Relaxed structures from a DFT study of these cases:
- an O vacancy with added F near the interface of SiO2 on GaN(1-100)
- an O vacancy near the interface of SiO2 on GaN(1-100)

They can include metastable forms and reference structures, such as a clean host or a free molecule. Learned potentials proposed many of the starting structures, and made any amorphous part.

A periodic cell (FGa80H4N80O70Si35, charge +1), relaxed in r2SCAN:
270
Lattice="12.7344 0 0 0 10.3688 0 -0.7418 0.9081 25.2844" pbc="T T T"
N 10.862 4.694 0.439
Ga 1.357 2.716 0.646
Ga 10.862 2.724 0.625
N 4.537 4.768 0.599
N 1.403 9.934 0.649
N 7.684 4.574 0.701
N 1.349 4.677 0.667
Ga 10.877 7.919 0.691
Ga 1.314 7.963 0.722
Ga 7.694 7.981 0.72
N 10.799 9.877 0.671
Ga 4.544 2.809 0.767
Ga 4.491 7.988 0.8
N 4.565 9.944 0.831
N 7.649 9.945 0.928
Ga 7.687 2.666 0.953
Ga 12.466 0.2 1.524
Ga 12.447 5.38 1.494
N 12.472 2.148 1.579
Ga 9.301 5.339 1.555
Ga 2.933 5.406 1.581
Ga 6.128 5.375 1.636
Ga 2.939 0.229 1.701
Ga 9.297 0.186 1.747
N 9.355 2.129 1.74
N 2.931 2.177 1.671
N 2.881 7.348 1.701
N 6.109 7.321 1.684
N 9.288 7.286 1.656
N 12.462 7.327 1.664
Ga 6.09 0.225 1.839
N 6.055 2.162 1.825
Ga 12.486 2.792 3.421
N 12.478 4.749 3.37
N 2.945 4.767 3.434
N 9.321 4.75 3.428
N 12.491 9.941 3.401
Ga 2.933 2.815 3.491
Ga 9.336 2.801 3.531
N 6.125 4.768 3.487
Ga 9.313 7.947 3.489
Ga 2.912 7.983 3.519
Ga 6.122 7.965 3.524
Ga 12.483 7.978 3.473
N 2.934 9.941 3.512
N 9.317 9.903 3.547
Ga 6.109 2.822 3.6
N 6.112 9.914 3.616
Ga 1.329 5.398 4.343
Ga 1.324 0.221 4.38
Ga 10.93 0.205 4.395
N 1.33 2.175 4.385
N 7.736 2.164 4.448
N 10.931 2.159 4.417
Ga 4.521 5.41 4.396
Ga 7.738 5.397 4.389
Ga 10.918 5.394 4.357
N 1.325 7.35 4.432
N 7.724 7.341 4.43
N 10.911 7.343 4.421
N 4.512 7.355 4.435
Ga 4.507 0.22 4.461
Ga 7.733 0.207 4.457
N 4.503 2.171 4.457
Ga 1.349 2.822 6.219
Ga 10.925 2.818 6.241
N 1.354 4.776 6.2
N 4.551 4.779 6.239
N 7.75 4.771 6.234
N 10.922 4.771 6.211
N 10.933 9.949 6.238
N 1.353 9.957 6.226
Ga 4.539 2.827 6.269
Ga 7.75 2.819 6.27
Ga 1.353 8.002 6.261
Ga 4.533 8 6.272
Ga 7.74 7.995 6.264
Ga 10.931 7.996 6.253
N 7.741 9.946 6.283
N 4.532 9.95 6.283
N 2.939 2.185 7.147
Ga 2.945 5.422 7.134
Ga 12.506 5.418 7.147
N 6.149 2.185 7.165
N 9.341 2.184 7.186
N 12.506 2.183 7.159
Ga 6.157 5.416 7.151
Ga 9.343 5.412 7.16
N 2.939 7.374 7.205
N 6.135 7.366 7.173
N 9.343 7.364 7.172
N 12.516 7.37 7.212
Ga 2.935 10.602 7.16
Ga 6.137 10.6 7.162
Ga 9.346 10.599 7.162
Ga 12.513 10.6 7.159
Ga -0.225 2.843 8.98
Ga 2.971 2.843 8.963
Ga 6.178 2.842 8.99
Ga 9.345 2.838 9.023
N -0.218 4.797 8.993
N 2.969 4.797 8.971
N 6.186 4.792 8.994
N 9.358 4.787 9.005
Ga 6.15 8.013 9.006
Ga 9.366 8.017 9
N -0.209 9.97 8.996
N 2.958 9.971 8.995
N 6.15 9.964 8.989
N 9.352 9.972 8.993
Ga -0.19 8.021 9.058
Ga 2.956 8.026 9.053
N 1.378 2.187 9.85
N 4.577 2.191 9.862
N 10.937 2.211 9.945
Ga 4.578 5.443 9.872
Ga 1.38 5.468 9.888
N 7.764 7.362 9.876
Ga 1.377 10.599 9.917
Ga 4.558 10.606 9.893
Ga 7.744 10.629 9.88
Ga 10.94 10.621 9.91
N 7.748 2.216 9.959
Ga 7.779 5.411 9.952
Ga 10.934 5.424 9.955
N 4.555 7.393 9.966
N 10.951 7.378 9.966
N 1.395 7.413 10.068
Ga 1.405 2.9 11.618
Ga 4.602 2.862 11.66
N 4.608 4.813 11.68
N 1.389 4.857 11.695
Ga 7.786 8.038 11.662
N 4.549 9.97 11.721
N 7.738 9.986 11.677
N 10.954 9.977 11.725
Ga 7.746 2.849 11.822
Ga 10.961 2.875 11.781
N 7.82 4.791 11.819
N 10.934 4.822 11.812
Ga 4.597 8.03 11.816
Ga 10.964 8.03 11.789
N 1.391 9.959 11.753
Ga 1.413 8.034 11.992
N 2.989 2.251 12.499
N -0.129 2.191 12.596
Ga 3.008 5.422 12.618
N 6.255 7.344 12.622
Ga 9.337 10.6 12.606
Ga 2.976 10.658 12.649
N 6.129 2.153 12.729
N 9.367 2.165 12.655
Ga -0.183 5.432 12.728
Ga 6.179 5.381 12.686
N 9.333 7.438 12.672
Ga -0.201 10.597 12.678
Ga 6.159 10.563 12.663
Ga 9.38 5.459 12.841
N -0.225 7.381 12.932
N 3.097 7.39 13.015
H 9.39 2.436 13.642
O 3.013 4.471 14.131
Si 0.118 2.839 14.207
Si 2.967 2.887 14.151
O -0.028 4.426 14.218
O 6.098 4.4 14.228
O 6.089 9.567 14.187
O 9.152 9.793 14.202
H 2.884 10.32 14.152
Si 6.361 7.994 14.266
Si 9.218 8.197 14.281
O -0.254 9.708 14.264
Si 5.829 2.826 14.356
Si 12.156 8.165 14.543
O 9.587 5.111 14.627
O 1.573 2.335 14.752
O 4.332 2.343 14.815
Si 3.573 7.531 14.766
O 5.153 7.147 14.94
O 7.817 7.619 14.902
O 10.619 7.795 14.966
O 11.711 2.102 15.056
O 6.737 2.1 15.45
O 3.533 9.007 15.49
O 2.736 6.523 15.692
O 0.207 7.608 15.824
Si 9.647 4.721 16.191
O 8.541 3.585 16.438
Si 11.584 2.514 16.615
O 11.043 4.026 16.659
Si 7.402 2.561 16.842
Si 3.891 9.234 17.083
O 10.651 1.37 17.212
O 0.295 2.493 17.316
O 9.431 5.849 17.337
Si 2.808 6.489 17.321
O 8.014 1.189 17.443
Si 0.127 7.66 17.453
O 5.372 9.803 17.469
O 2.793 10.274 17.645
O 3.752 7.749 17.74
O 6.443 3.25 17.947
O 3.403 5.107 17.879
O 1.325 6.683 17.929
O 0.387 9.193 17.906
O 11.498 7.172 18.124
Si 9.432 1.064 18.191
Si 10.152 6.466 18.654
O 9.632 9.93 18.689
Si 1.57 9.98 18.677
Si 0.603 2.474 18.904
Si 5.896 10.055 18.997
O 1.73 3.542 19.228
O 1.049 0.984 19.317
Si 3.136 4.282 19.252
O 9.077 7.487 19.272
O 9.451 2.154 19.393
Si 5.844 2.79 19.386
O 4.293 3.186 19.43
O 7.201 9.245 19.421
O 6.016 1.201 19.467
O 12.002 2.901 19.691
Si 8.767 8.99 19.673
O 2.121 9.008 19.823
O 10.518 5.525 19.945
F 4.727 9.471 19.881
Si 10.684 2.361 20.437
O 3.088 5.297 20.5
O 6.585 3.417 20.685
O 11.043 0.898 20.998
O 8.268 5.325 21.227
O 5.585 5.797 21.154
O 9.236 9.323 21.195
O 3.846 7.694 21.343
Si 2.788 8.905 21.287
Si 9.861 5.048 21.36
O 10.204 3.466 21.511
Si 6.782 4.776 21.534
Si 4.029 6.121 21.499
Si 10.594 9.953 21.821
O 3.36 10.342 21.791
O 11.736 8.799 21.904
O 1.579 8.451 22.239
O 10.413 5.753 22.754
Si 0.245 8.969 22.946
O 3.554 5.729 23.029
O 6.677 4.64 23.157
O 0.261 10.594 23.181
O 10.466 10.494 23.327
O 8.248 6.541 23.93
O 2.553 11.05 23.88
O 5.383 10.983 23.911
O 8.15 11.032 23.858
Si 9.852 6.452 24.117
Si 6.872 5.811 24.247
O 5.61 6.798 24.152
Si 1.005 1.104 24.283
Si 9.669 1.053 24.327
Si 4.01 6.562 24.332
O 9.989 2.62 24.396
O 0.705 2.673 24.359
O 10.306 7.949 24.392
O 0.248 8.203 24.357
Si 3.968 1.19 24.479
O 3.927 2.785 24.513
O 3.398 8.025 24.519
H 7.043 8.683 24.493
Si 6.79 1.132 24.568
O 6.819 2.708 24.68
H 0.621 5.971 25.001

A periodic cell (FGa80H4N80O70Si35, charge -1), relaxed in r2SCAN:
270
Lattice="12.7344 0 0 0 10.3688 0 -0.7418 0.9081 25.2844" pbc="T T T"
N 10.843 4.641 0.43
Ga 4.525 2.529 0.481
N 4.51 4.592 0.509
Ga 10.83 2.666 0.629
Ga 1.324 2.644 0.687
N 7.678 4.482 0.679
N 1.308 4.598 0.67
Ga 1.297 7.887 0.73
Ga 7.653 7.892 0.714
Ga 10.845 7.871 0.714
N 10.757 9.823 0.687
Ga 4.466 7.924 0.842
N 1.3 9.862 0.75
Ga 7.652 2.568 0.917
N 7.618 9.861 0.944
N 4.526 9.726 1.155
Ga 2.931 5.288 1.542
Ga 12.424 5.323 1.499
Ga 12.408 0.139 1.575
N 2.941 2.07 1.596
N 12.424 2.091 1.604
Ga 6.085 5.243 1.597
Ga 9.272 5.279 1.551
Ga 2.943 0.103 1.718
N 5.997 2.066 1.733
N 9.318 2.061 1.729
N 2.83 7.213 1.708
N 6.105 7.175 1.685
N 9.267 7.219 1.666
N 12.431 7.263 1.667
Ga 6.031 0.112 1.84
Ga 9.247 0.113 1.756
Ga 2.942 2.721 3.423
Ga 12.458 2.739 3.431
N 2.932 4.676 3.413
N 9.302 4.688 3.423
N 12.455 4.695 3.376
N 12.445 9.881 3.443
Ga 6.063 2.726 3.519
Ga 9.305 2.739 3.516
N 6.101 4.673 3.465
Ga 2.892 7.92 3.498
Ga 6.1 7.902 3.49
Ga 9.286 7.885 3.49
Ga 12.465 7.918 3.477
N 9.298 9.843 3.56
N 2.868 9.87 3.583
N 6.131 9.845 3.669
Ga 1.326 5.337 4.322
Ga 1.288 0.168 4.4
N 1.32 2.125 4.364
N 4.486 2.091 4.434
N 7.701 2.109 4.423
N 10.898 2.109 4.423
Ga 4.505 5.341 4.364
Ga 7.706 5.334 4.363
Ga 10.896 5.345 4.352
N 1.304 7.285 4.438
N 4.493 7.286 4.426
N 7.701 7.275 4.434
N 10.889 7.289 4.431
Ga 4.489 10.498 4.442
Ga 10.895 10.521 4.411
Ga 7.717 10.518 4.471
Ga 1.345 2.779 6.194
Ga 4.527 2.773 6.232
Ga 7.726 2.774 6.239
Ga 10.907 2.779 6.235
N 1.344 4.732 6.194
N 4.539 4.728 6.224
N 7.738 4.726 6.224
N 10.91 4.732 6.213
Ga 4.519 7.953 6.249
Ga 1.34 7.961 6.251
Ga 7.724 7.952 6.251
Ga 10.916 7.956 6.251
N 1.326 9.916 6.253
N 4.519 9.901 6.29
N 7.739 9.902 6.306
N 10.913 9.91 6.257
N 2.93 2.148 7.138
Ga 2.938 5.384 7.116
Ga 6.143 5.378 7.128
Ga 9.328 5.378 7.145
Ga 12.499 5.385 7.135
N 6.134 2.146 7.154
N 9.32 2.153 7.183
N 12.496 2.155 7.154
N 2.927 7.336 7.204
N 6.12 7.326 7.171
N 9.33 7.328 7.179
N 12.503 7.335 7.218
Ga 2.924 10.562 7.151
Ga 6.123 10.557 7.154
Ga 9.331 10.565 7.169
Ga 12.494 10.568 7.165
Ga 2.967 2.818 8.945
Ga -0.225 2.824 8.969
Ga 6.169 2.817 8.968
Ga 9.339 2.819 9.01
N -0.22 4.78 8.994
N 2.966 4.776 8.965
N 6.181 4.769 8.983
N 9.356 4.768 9.003
Ga 2.95 8.009 9.039
Ga 6.143 7.994 8.991
Ga 9.363 7.997 8.995
N 6.143 9.943 8.992
N -0.221 9.953 9.003
N 2.952 9.953 8.995
N 9.346 9.952 9.007
Ga -0.194 8.005 9.052
N 1.375 2.178 9.851
N 4.574 2.177 9.857
N 10.934 2.204 9.946
Ga 4.574 5.429 9.855
Ga 7.773 5.397 9.93
Ga 10.933 5.413 9.946
Ga 1.381 5.458 9.879
N 7.758 7.348 9.875
Ga 1.373 10.583 9.912
Ga 4.549 10.588 9.894
Ga 7.734 10.613 9.875
Ga 10.934 10.61 9.907
N 7.742 2.201 9.952
N 4.55 7.379 9.962
N 10.951 7.367 9.979
N 1.39 7.403 10.071
Ga 1.42 2.905 11.611
Ga 4.605 2.86 11.646
N 4.614 4.814 11.669
N 1.395 4.867 11.696
Ga 7.789 8.039 11.652
N 1.386 9.968 11.74
N 4.543 9.975 11.724
N 7.737 9.984 11.682
N 10.953 9.982 11.725
Ga 7.75 2.843 11.803
Ga 10.97 2.879 11.776
N 7.824 4.786 11.803
N 10.942 4.829 11.817
Ga 4.599 8.038 11.799
Ga 10.977 8.038 11.796
Ga 1.419 8.051 11.985
N 3.002 2.272 12.5
N -0.119 2.209 12.607
Ga 3.019 5.431 12.613
N 6.26 7.346 12.616
Ga 9.338 10.597 12.604
N 6.14 2.155 12.727
N 9.373 2.165 12.65
Ga 6.183 5.385 12.663
Ga -0.171 5.458 12.724
N 9.339 7.442 12.671
Ga -0.192 10.614 12.658
Ga 6.149 10.561 12.656
Ga 2.966 10.66 12.682
Ga 9.375 5.465 12.818
N -0.207 7.409 12.974
N 3.108 7.405 13.005
H 9.387 2.445 13.634
Si 3.001 2.905 14.146
O 3.057 4.492 14.136
Si 0.151 2.874 14.205
O 6.122 4.418 14.214
O 0.001 4.463 14.218
O 6.111 9.567 14.188
O 9.17 9.788 14.206
H 2.796 10.399 14.158
Si 5.861 2.844 14.345
Si 6.367 7.991 14.258
Si 9.228 8.191 14.28
O -0.316 9.771 14.261
O 9.514 5.124 14.616
Si 12.155 8.229 14.582
Si 3.584 7.57 14.748
O 1.602 2.379 14.762
O 4.368 2.364 14.82
O 5.156 7.143 14.931
O 7.823 7.618 14.901
O 10.627 7.783 14.975
O 11.756 2.18 15.103
O 6.811 2.159 15.44
O 3.589 9.033 15.478
O 2.693 6.598 15.666
O 0.202 7.844 15.935
Si 9.618 4.823 16.192
Si 11.637 2.685 16.631
O 8.507 3.726 16.57
O 11.037 4.169 16.628
Si 7.401 2.631 16.864
Si 3.918 9.285 17.057
O 10.717 1.556 17.267
O 0.346 2.762 17.337
O 9.463 5.999 17.299
Si 2.783 6.561 17.291
O 5.411 9.836 17.437
O 8.068 1.287 17.475
Si 0.165 7.799 17.567
O 2.846 10.361 17.605
O 3.712 7.818 17.745
O 3.384 5.165 17.809
O 6.338 3.249 17.916
O 1.312 6.719 17.937
Si 9.5 1.15 18.204
O 11.51 7.32 18.196
O 0.541 9.242 18.193
O 9.798 9.996 18.608
Si 10.157 6.571 18.651
Si 1.74 10.163 18.785
Si 0.643 2.689 18.927
Si 5.944 10.12 18.956
O 9.055 7.582 19.238
O 1.173 1.215 19.266
Si 3.123 4.516 19.275
O 7.377 9.55 19.329
Si 5.744 2.861 19.379
O 1.687 3.815 19.36
O 5.78 1.258 19.459
O 9.471 2.151 19.474
O 4.232 3.379 19.507
Si 8.887 9.115 19.613
O 12 2.994 19.695
O 10.496 5.599 19.924
F 4.993 9.267 19.857
O 2.48 9.494 20.021
O 3.162 5.707 20.361
Si 10.726 2.41 20.481
O 6.559 3.49 20.629
O 11.156 0.976 21.059
O 9.358 9.401 21.129
O 8.263 5.362 21.198
O 5.622 5.928 21.156
Si 9.856 5.104 21.349
O 10.223 3.532 21.519
Si 6.768 4.835 21.51
Si 4.088 6.376 21.503
Si 3.028 9.28 21.525
O 4.007 7.975 21.591
Si 10.694 9.998 21.832
O 11.837 8.847 21.886
O 3.643 10.687 22.111
O 1.721 8.729 22.276
O 10.417 5.796 22.734
O 3.538 5.782 22.935
Si 0.325 9.037 22.965
O 6.672 4.604 23.115
O 10.428 10.464 23.332
O 0.204 10.642 23.257
Si 3.867 1.056 23.606
O 8.239 6.478 23.918
O 5.361 10.814 23.933
O 8.105 10.969 23.886
O 3.887 2.625 24.076
Si 9.841 6.427 24.128
O 5.593 6.721 24.142
Si 6.861 5.75 24.244
Si 9.619 0.997 24.346
Si 3.986 6.493 24.322
O 0.281 8.182 24.323
O 2.47 10.919 24.267
Si 0.949 1.057 24.431
O 0.644 2.629 24.401
O 9.938 2.568 24.397
O 10.292 7.92 24.404
H 7.052 8.602 24.498
Si 6.719 1.033 24.592
O 6.73 2.619 24.64
O 3.378 7.942 24.559
H 0.582 5.867 24.996

A periodic cell (FGa80H4N80O70Si35, charge -1), relaxed in r2SCAN:
270
Lattice="12.7344 0 0 0 10.3688 0 -0.7418 0.9081 25.2844" pbc="T T T"
N 10.915 4.674 0.405
Ga 10.917 2.701 0.603
N 4.575 4.818 0.62
Ga 1.409 8.035 0.611
N 1.486 10.024 0.612
Ga 1.423 2.78 0.703
N 7.72 4.542 0.679
N 1.41 4.732 0.676
Ga 10.938 7.907 0.674
Ga 7.758 8.088 0.687
N 10.895 9.858 0.693
Ga 4.617 2.862 0.811
Ga 4.582 8.042 0.811
N 4.65 9.992 0.83
Ga 7.752 2.606 0.938
N 7.743 9.894 1.136
Ga 12.541 0.219 1.514
Ga 9.334 5.333 1.529
Ga 12.491 5.406 1.467
N 12.531 2.171 1.586
Ga 6.195 5.401 1.633
Ga 2.986 5.469 1.593
N 9.371 7.264 1.638
N 12.573 7.355 1.592
Ga 9.342 0.166 1.748
Ga 3.022 0.262 1.696
N 9.432 2.126 1.733
N 3.002 2.215 1.692
N 6.164 7.328 1.688
N 2.935 7.409 1.674
Ga 6.208 0.218 1.832
N 6.125 2.173 1.832
Ga 12.526 2.811 3.418
N 9.36 4.748 3.418
N 2.984 4.798 3.437
N 12.519 4.772 3.352
Ga 12.545 7.992 3.426
N 12.556 9.955 3.395
Ga 2.985 2.842 3.505
Ga 9.387 2.796 3.517
N 6.168 4.776 3.489
Ga 2.961 8.011 3.502
Ga 6.178 7.996 3.503
Ga 9.363 7.965 3.452
N 2.981 9.968 3.509
Ga 6.169 2.825 3.597
N 9.409 9.912 3.593
N 6.133 9.935 3.658
Ga 1.365 5.419 4.335
Ga 10.953 5.407 4.336
Ga 1.373 0.238 4.375
Ga 7.786 0.196 4.439
Ga 10.996 0.212 4.404
N 1.374 2.195 4.387
N 10.984 2.171 4.423
Ga 4.569 5.432 4.39
Ga 7.782 5.409 4.376
N 1.372 7.368 4.42
N 4.554 7.372 4.429
N 7.777 7.351 4.421
N 10.975 7.352 4.397
Ga 4.549 0.237 4.471
N 4.55 2.194 4.465
N 7.792 2.163 4.45
Ga 1.375 2.83 6.216
Ga 10.956 2.824 6.236
N 1.375 4.785 6.195
N 4.571 4.789 6.24
N 7.775 4.774 6.231
N 10.951 4.779 6.203
Ga 1.383 8.011 6.249
Ga 7.772 8.003 6.246
Ga 10.97 8.001 6.229
N 1.382 9.967 6.225
Ga 4.566 2.837 6.269
Ga 7.782 2.818 6.26
Ga 4.559 8.011 6.259
N 4.548 9.96 6.297
N 7.773 9.952 6.288
N 10.978 9.953 6.254
Ga -0.205 5.423 7.143
Ga 2.963 5.429 7.131
Ga 6.179 5.422 7.14
Ga 9.369 5.415 7.144
N -0.199 2.188 7.167
N 2.961 2.192 7.151
N 6.176 2.189 7.164
N 9.372 2.185 7.186
N -0.185 7.373 7.212
N 2.964 7.38 7.207
N 6.161 7.371 7.168
N 9.379 7.366 7.159
Ga -0.188 10.601 7.169
Ga 2.957 10.606 7.169
Ga 6.164 10.599 7.156
Ga 9.377 10.596 7.154
Ga -0.213 2.836 8.984
Ga 2.967 2.838 8.963
Ga 6.177 2.838 8.982
Ga 9.357 2.832 9.014
N -0.21 4.792 8.997
N 2.961 4.795 8.973
N 6.18 4.792 8.99
N 9.366 4.783 8.997
Ga 6.153 8.016 8.997
Ga 9.381 8.015 8.98
N -0.192 9.964 9.007
N 2.961 9.969 9.003
N 6.154 9.964 8.99
N 9.365 9.97 8.997
Ga -0.17 8.016 9.056
Ga 2.964 8.024 9.054
N 1.38 2.18 9.871
N 4.573 2.185 9.857
N 7.754 2.21 9.945
Ga 4.567 5.443 9.865
Ga 7.779 5.408 9.924
Ga 10.939 5.414 9.949
Ga 1.38 5.456 9.909
N 7.774 7.359 9.859
Ga 1.389 10.583 9.944
Ga 4.559 10.594 9.903
Ga 7.749 10.623 9.869
Ga 10.955 10.61 9.911
N 10.945 2.202 9.95
N 4.559 7.392 9.979
N 10.962 7.367 9.956
N 1.41 7.4 10.088
Ga 1.387 2.876 11.643
Ga 4.556 2.852 11.646
Ga 7.779 8.038 11.639
N 1.369 4.838 11.725
N 4.567 4.809 11.672
N 4.535 9.962 11.729
N 7.73 9.982 11.674
N 10.954 9.96 11.732
Ga 7.726 2.838 11.796
Ga 10.951 2.853 11.784
N 7.796 4.78 11.788
N 10.915 4.801 11.811
Ga 4.579 8.028 11.838
Ga 10.962 8.011 11.772
N 1.392 9.939 11.771
Ga 1.417 8.018 12.014
N 2.964 2.235 12.525
N -0.152 2.157 12.628
N 9.344 2.153 12.645
Ga 6.155 5.384 12.637
N 6.254 7.339 12.609
Ga 9.33 10.589 12.595
N 6.095 2.146 12.686
Ga 2.994 5.418 12.653
N 9.324 7.427 12.651
Ga 6.14 10.549 12.657
Ga -0.198 10.557 12.696
Ga 2.969 10.622 12.722
Ga -0.206 5.378 12.755
Ga 9.345 5.446 12.806
N -0.238 7.333 12.917
N 3.104 7.375 13.106
H 9.358 2.43 13.629
Si 2.925 2.871 14.168
O 6.008 4.415 14.169
O 2.923 4.459 14.163
O 6.095 9.543 14.186
O 9.163 9.78 14.194
H 2.893 10.303 14.201
Si 0.058 2.775 14.257
Si 5.787 2.839 14.288
O -0.169 4.358 14.265
Si 6.37 7.969 14.255
Si 9.216 8.184 14.256
O -0.238 9.635 14.277
Si 12.147 8.093 14.517
O 9.441 5.048 14.588
O 1.534 2.319 14.794
O 4.313 2.357 14.818
O 5.206 7.083 14.949
Si 3.628 7.492 14.884
O 7.827 7.605 14.893
O 10.603 7.756 14.944
O 11.671 1.949 15.076
O 6.773 2.143 15.326
O 3.687 8.933 15.67
O 2.823 6.477 15.846
O 0.162 7.425 15.773
Si 9.341 4.739 16.164
O 7.893 4.14 16.532
Si 11.373 2.343 16.612
O 10.381 3.583 16.599
Si 7.257 2.692 16.765
O 8.223 1.483 17.162
O 9.586 5.918 17.241
O 0.034 2.788 17.281
Si 3.888 9.196 17.275
O 10.774 1.089 17.428
Si 0.073 7.653 17.389
Si 2.754 6.46 17.48
O 0.371 9.235 17.582
O 2.785 10.332 17.625
O 6.143 2.914 17.887
O 1.219 6.654 17.954
O 3.614 7.746 17.961
O 5.28 9.658 17.983
O 3.372 5.13 18.145
Si 9.353 1.104 18.209
O 11.445 7.353 18.181
Si 1.432 10.054 18.474
Si 10.094 6.578 18.623
Si 0.406 2.576 18.84
O 9.073 10.034 18.802
O 0.842 1.046 19.066
O 1.559 3.593 19.206
O 8.907 7.537 19.151
O 9.366 2.255 19.347
O 4.044 2.79 19.279
Si 3.067 4.063 19.337
Si 5.646 2.619 19.39
Si 5.617 9.912 19.582
O 1.82 9.071 19.667
O 5.993 1.099 19.772
O 11.889 2.949 19.761
O 10.436 5.627 19.913
Si 8.551 8.938 19.853
O 6.938 9.07 20.039
Si 10.545 2.409 20.453
O 6.283 3.65 20.463
O 4.305 9.587 20.502
O 3.236 4.684 20.804
Si 2.901 8.811 20.82
O 3.241 7.251 20.853
O 10.855 0.933 20.994
O 8.163 5.388 21.116
O 5.494 6.003 21.203
O 9.414 9.111 21.229
Si 9.756 5.119 21.311
Si 6.658 4.885 21.44
O 10.049 3.532 21.49
Si 3.896 5.958 21.506
O 12.06 9.011 21.771
Si 10.703 9.921 21.825
O 2.062 9.172 22.141
F 7.004 1.854 22.206
O 10.374 5.794 22.678
Si 0.583 9.307 22.795
O 6.637 4.675 23.055
O 3.477 5.84 23.075
O 0.327 10.893 23.122
O 10.541 10.401 23.348
Si 6.888 1.48 23.744
O 5.428 11.092 23.828
O 2.649 0.893 23.864
O 8.276 6.502 23.913
O 8.227 10.967 23.962
Si 9.882 6.44 24.1
O 5.638 6.774 24.134
Si 6.89 5.777 24.225
O 0.55 8.435 24.151
Si 1.118 1.289 24.278
Si 9.752 0.992 24.354
O 10.108 2.56 24.381
O 0.807 2.853 24.377
Si 4.046 6.617 24.366
O 10.417 7.909 24.375
Si 4.067 1.29 24.514
O 4.104 2.891 24.547
O 3.493 8.1 24.519
H 7.07 8.625 24.5
O 7.003 2.794 24.602
H 0.701 5.969 24.992
